Task: estimate the HSE06 hybrid DFT result for MnNiS₂O₈ (P-3m1, trigonal) (remark: doubtful).
Answer: average electron effective mass 4.94 mₑ

Q: What does PET-OMat-S (machine-learned potential) give for Ti2W2Co3PtSi8 (C2/m) (remark: doubtful: the cell and its end members may not have kept one structure)?
A: The energy of mixing ΔE_mix (reference states: TiWPt₂Si₄ and TiWCo₂Si₄, both in space group P2/m) is 2.154 meV/atom.

Task: estimate the r2SCAN meta-GGA result for bismuth phosphide (P2/m, monoclinic).
Answer: electronic density of states near the Fermi level (within about 0.4 eV) 0.146 states/eV per atom

Task: estimate the WC result for a film with its surfaces parallel to the (001) planes of BaNiGe (about 8 Å thick, orientation given in the ordered crystal's axes, with silicon in place of the outermost germanium).
Answer: electronic density of states near the Fermi level (within about 0.2 eV) 0.785 states/eV per atom

Task: estimate the HSE06 hybrid DFT result for the (110) surface plane of Sn₂SiGe₂ (C2/m, monoclinic) (film 9.7 angstroms in thickness).
Answer: work function φ 4.29 eV

Task: estimate the HSEsol+SOC result for zirconium ditelluride (R-3m, rhombohedral).
Answer: electronic density of states near the Fermi level (within about 0.2 eV) 0.181 states/eV per atom and mean Fermi speed 4.836 10⁵ m/s

Task: estimate the PET-MAD-S 1.6 (machine-learned potential) result for scandium at the titanium position (next to 3 In, 8 Pd and 3 Ti) in Ti₂Pd₃In (P-3m1, trigonal) (1 of 12 replaced).
Answer: substitution energy -0.85 eV

Q: What does r2SCAN+D3(BJ)-ATM give for Zr substituting for Sc (site 2 of 2) in Y3Sc2In3N8 (Cm) (1 in 4)?
A: The substitution energy is 0.31 eV.

Task: estimate the PET-OMat-S (machine-learned potential) result for ZrNbFe₂Co₂ (Imm2, orthorhombic).
Answer: ΔHf -0.21 eV atom⁻¹

Task: estimate the HSE03 result for the (001) surface of Pd2Al (Pnma) (11.7 Å film).
Answer: work function φ 4.40 eV

Task: estimate the r2SCAN meta-GGA result for the (001) surface plane of copper(II) molybdate-III (film 11.6 angstroms in thickness) (remark: not the ground state; doubtful: two programs disagree under PBEsol).
Answer: maximum spin magnetic moment on a single atom 0.689 μB

Task: estimate the r2SCAN meta-GGA result for the (101) surface plane of Pt₃Ag₂ (I4/mmm, tetragonal) (film 8.3 angstroms in thickness).
Answer: average nearest-neighbor distance 2.707 Å, film thickness t from the outermost nuclear positions 7.265 Å and separation of the closest pair of atoms 2.615 Å

Task: estimate the PBEsol+DMFT result for the (0001) surface plane of TiZn₃ (P6₃/mmc, hexagonal) (film 4.3 angstroms in thickness).
Answer: highest long-lived on-site d-electron moment in the paramagnetic (PM) phase 0.568 μB, max. instantaneous d moment 1.907 μB and quasiparticle mass renormalisation 1.375

Q: What does DFT (PBEsol) give for Ca₂Cu₃O₅ (Cmmm, orthorhombic)?
A: The electronic density of states near the Fermi level (within about 0.4 eV) is 0.268 states/eV per atom.

Task: estimate the DFT (PBEsol) result for a neutral Mn vacancy in Cu2MnSbS4 (I-42m) (32-atom cell, from the pure elements).
Answer: E_form 1.13 eV

Q: What does r2SCAN meta-GGA give for the (10-10) surface of Ca3Pd2Ga3Ge (P-62m) (6.3 Å film)?
A: The work function φ is 2.72 eV.